{"formula": "LaNb2Ga4", "sg": "I4/mmm", "xc": "r2SCAN", "interband ε2 at 0.5 eV": 49, "interband ε2 at 0.75 eV": 36, "interband ε2 at 1 eV": 29, "interband ε2 at 1.25 eV": 21, "interband ε2 at 1.5 eV": 19, "interband ε2 at 2 eV": 21}
{"formula": "orthorhombic Pt5Zn2Sn", "sg": "Pbam", "xc": "r2SCAN", "interband ε2 at 0.5 eV": 33, "interband ε2 at 0.75 eV": 41, "interband ε2 at 1 eV": 54, "interband ε2 at 1.25 eV": 56, "interband ε2 at 1.5 eV": 59, "interband ε2 at 2 eV": 29}
{"formula": "cubic CoNiZnSn", "sg": "F-43m", "xc": "r2SCAN", "interband ε2 at 3 eV": 10, "interband ε2 at 5 eV": 9.5}
{"formula": "tetragonal Ag4ZnSn", "sg": "P4/mmm", "xc": "r2SCAN", "interband ε2 at 0.5 eV": 76, "interband ε2 at 0.75 eV": 34, "interband ε2 at 1 eV": 31, "interband ε2 at 1.25 eV": 31, "interband ε2 at 1.5 eV": 28, "interband ε2 at 2 eV": 16}
{"formula": "monoclinic In2GaBi", "sg": "P2_1/m", "xc": "r2SCAN+rVV10", "interband ε2 at 0.5 eV": 141, "interband ε2 at 0.75 eV": 93, "interband ε2 at 1 eV": 75, "interband ε2 at 1.25 eV": 50, "interband ε2 at 1.5 eV": 38, "interband ε2 at 2 eV": 24}
{"formula": "tetragonal MgPd4Ag3", "sg": "I4/mmm", "xc": "r2SCAN", "interband ε2 at 0.5 eV": 75, "interband ε2 at 0.75 eV": 39, "interband ε2 at 1 eV": 21, "interband ε2 at 1.25 eV": 16, "interband ε2 at 1.5 eV": 15, "interband ε2 at 2 eV": 16}
{"formula": "tetragonal Mg2ZrNi", "sg": "P4mm", "xc": "r2SCAN", "interband ε2 at 0.5 eV": 50, "interband ε2 at 0.75 eV": 34, "interband ε2 at 1 eV": 41, "interband ε2 at 1.25 eV": 21, "interband ε2 at 1.5 eV": 16, "interband ε2 at 2 eV": 15}
{"formula": "C14 Laves phase ScTc2", "xc": "r2SCAN", "interband ε2 at 0.5 eV": 81, "interband ε2 at 0.75 eV": 75, "interband ε2 at 1 eV": 63, "interband ε2 at 1.25 eV": 52, "interband ε2 at 1.5 eV": 41, "interband ε2 at 2 eV": 31}